{"compound": "monoclinic Ni₂Cu", "space_group": "C2/c, monoclinic", "system": "(001) face, 8.1 Å film", "method": "HSEsol", "remark": "doubtful: it includes the strain energy of another functional's geometry", "surface energy γ [J/m^2]": 1.44}
{"compound": "MgHfN2", "space_group": "P3m1", "method": "r2SCAN", "mean atomic volume [Å^3/atom]": 12.4}
{"compound": "triclinic CsRbHg₃Sn₂S₈", "space_group": "P1, triclinic", "method": "HISS+SOC", "electron band mass [m₀]": 0.34}
{"compound": "trigonal AlB₃P₂As₂", "space_group": "P3m1, trigonal", "method": "MACE-MPA-0 (machine-learned potential)", "remark": "doubtful: it relaxed to a cell whose proportions differ from the given one's by over 8%", "Hill shear modulus [GPa]": 41.74, "E_Hill [GPa]": 110.3, "stiffness matrix element C11 [GPa]": 148.3, "stiffness matrix element C12 [GPa]": 55.26, "stiffness matrix element C13 [GPa]": 86.09, "stiffness matrix element C33 [GPa]": 197.4}
{"compound": "hexagonal Nb₄Co₃", "space_group": "P6/mmm, hexagonal", "method": "HSE06", "mean atomic volume [Å^3/atom]": 14.2}
{"compound": "Pt4S3Se5", "system": "Bi substituting for Pt (site 4 of 4) in a sheet, 8.33% Bi", "method": "r2SCAN", "net spin magnetic moment per cell [μB]": 1, "max. atomic spin moment m_s [μB]": 0.140}
{"compound": "orthorhombic ordered Si₀.₅Ge₀.₂₅Sn₀.₂₅", "space_group": "Pmm2, orthorhombic", "system": "Bi replacing Sn (BiSn) (next to 2 Ge and 2 Sn), 1 in 8", "method": "HSE06", "density of states within about 0.4 eV of the Fermi energy [states/eV per atom]": 0.152}
{"compound": "monoclinic Y₂Al₃Si₂", "space_group": "C2/m, monoclinic", "system": "(100) face, 19.8 Å film", "method": "HISS", "remark": "doubtful: it includes the strain energy of another functional's geometry", "surface energy γ [J/m^2]": 1.37}